Calculated properties

* HfZrTiNi3PdAs4 (space group Pm): DFT-r2SCAN mean Bader charge (Hf) 1.64 e, mean Bader charge (Zr) 1.64 e, mean Bader charge (Ti) 1.44 e, mean Bader charge (Ni) -0.17 e, mean Bader charge (Pd) -0.62 e, mean Bader charge (As) -0.90 e
* Na3In2RhO6 (sodium indium rhodium oxide) (space group No. 12): DFT-HSE06 calculated least direct gap 3.37 eV, calculated band gap with spin-orbit coupling 3.20 eV
* YPd2Si (space group Pnma): DFT-r2SCAN states at the Fermi level per eV per atom of its element (Y 4d) 0.49, states at the Fermi level per eV per atom of its element (Pd 4d) 0.16, states at the Fermi level per eV per atom of its element (Si 3p) 0.35
* SrHfO3 (space group Imma): DFT-r2SCAN electron effective mass 0.61 m_e
* La-Y-Ga compound LaYGa2 (space group No. 225): DFT-r2SCAN permittivity at 633 nm (ε1) -6.9, permittivity at 633 nm (ε2) 28
* La2NiAl6Si4 (lanthanum nickel aluminum silicide) (space group No. 166): DFT-r2SCAN resistivity times mean free path along worst axis 73.5 ×10⁻¹⁶ Ω m²
* Ta-V compound Ta3V (space group No. 63): DFT-r2SCAN states at the Fermi level per eV per atom of its element (Ta 5d) 0.84, states at the Fermi level per eV per atom of its element (V 3d) 0.91
* NaYbS2 (space group R-3m): DFT-r2SCAN field gradient Vzz (Na) -0.17 ×10²¹ V/m², field gradient's asymmetry (Na) 0.00, quadrupole coupling size (Na) 0.422 MHz, highest NQR line (Na) 0.211 MHz, field gradient Vzz (S) 1.74 ×10²¹ V/m², field gradient's asymmetry (S) 0.07
* Rb2PH (space group No. 62): r2SCAN+rVV10 volume 33.2 Å³/atom
* Ti-V-Rh compound Ti2VRh (space group No. 123): DFT-r2SCAN resistivity times mean free path along worst axis 16.7 ×10⁻¹⁶ Ω m²
* Li2MnCrSe4 (lithium manganese chromium selenide) (space group No. 10): DFT-r2SCAN magnetic moment 0.88 μB/atom
* Hf-Rh-Ir-Cu compound HfRhIrCu (space group No. 47): DFT-r2SCAN formation energy -0.67 eV/atom
* CoNpF6 (space group R-3m): r2SCAN+U magnetisation 0.47 T
* Sc-Ru-Zn compound Sc3Ru2Zn (space group No. 123): DFT-r2SCAN field gradient Vzz (Ru) 2.68 ×10²¹ V/m², field gradient's asymmetry (Ru) 0.00, quadrupole coupling size (Ru) 29.8 MHz, highest NQR line (Ru) 8.94 MHz, field gradient Vzz (Zn) -1.87 ×10²¹ V/m², field gradient's asymmetry (Zn) 0.00
* Ba2SrCr2O6 (space group I4/mmm): DFT-HSE06 sizes of the largest moments within atomic spheres (Cr) 2.35 μB
* arcanite (potassium sulfate): DFT-r2SCAN electrons per atom (filled shells, K 3p) 6.0, band centre from the valence band top (filled shells, K 3p) -11.21 eV, electrons per atom (filled shells, S 3p) 1.2, band centre from the valence band top (filled shells, S 3p) -5.69 eV, electrons per atom (filled shells, O 2p) 5.0, band centre from the valence band top (filled shells, O 2p) -2.43 eV